Computed values

At the harmonic transition-state theory on rev-vdW-DF2 level, surface decomposition of CH<sub>2</sub>OH* to CHOH* + H* on the Si termination of NiSi<sub>2</sub>(111) (remark: this method missed its lab check on barriers) shows a log10 of the forward rate constant in s⁻¹ (200 °C) of -1.2, a log10 of the forward rate constant in s⁻¹ (300 °C) of 1.2, a log10 of the forward rate constant in s⁻¹ (400 °C) of 2.9 and a log10 of the backward rate constant in s⁻¹ (300 °C, per site at unit coverages) of 7.9.
According to RPBE on r2SCAN geometries, Mo on Zr's site in amorphous Ni50Zr50 (mean over sites) (remark: not checked against measurements; a learned potential made the glass; only 1 site gave a value; sites were chosen for an easy hop of the host's atom) has a binding energy to a neighbouring Zr vacancy (positive if they attract) of -0.09 eV and a barrier to hop into a neighbouring Zr vacancy of 0.96 eV.